Compound & Space group & Method & DOS at the Fermi level [per eV per atom] \\
\hline
Ti & R-3m & DFT-r2SCAN & 1.03 \\
intermetallic La$_{2}$IrSn$_{2}$ & C2/m, no. 12 & DFT-r2SCAN & 0.70 \\
intermetallic RhZnAl$_{4}$ & I4$_{1}$/amd, no. 141 & DFT-r2SCAN & 0.37 \\
intermetallic Ti$_{5}$NiZn$_{4}$ & P4/mmm, no. 123 & DFT-r2SCAN & 0.69 \\
intermetallic YAu$_{2}$Sn & P6$_{3}$/mmc, no. 194 & DFT-r2SCAN & 0.40 \\
Y$_{2}$ScCBi & P4/mmm, no. 123 & DFT-r2SCAN & 0.61 \\
Mg7Ag12Ga & R3m & DFT-r2SCAN & 0.26 \\
intermetallic SrCa$_{2}$Cu & Cmcm, no. 63 & DFT-r2SCAN & 0.92 \\
intermetallic Sr$_{2}$Mg$_{12}$Ga$_{7}$ & P-3, no. 147 & DFT-r2SCAN & 0.49 \\
ZnGaSb$_{2}$ (zinc gallium antimonide) & I-42d, no. 122 & r2SCAN+rVV10 & 0.54 \\
Cu$_{5}$InSi (copper indium silicide) & P4/mmm, no. 123 & DFT-r2SCAN & 0.30 \\
Co$_{2}$FeSi (cobalt iron silicide) & P4/mmm, no. 123 & DFT-r2SCAN & 0.39 \\